First-principles data

Compound	Symmetry	Method	Result
V4W5Mo2	C2/m	DFT-r2SCAN	mean Bader charge on vanadium atoms 0.72 e; mean Bader charge on tungsten atoms -0.49 e; mean Bader charge on molybdenum atoms -0.22 e
Ba$_2$PdSe (barium palladium selenide)	Cmcm	r2SCAN+rVV10	R at λ = 450 nm 26 %; R at λ = 550 nm 30 %; R at λ = 633 nm 25 %; R at λ = 650 nm 25 %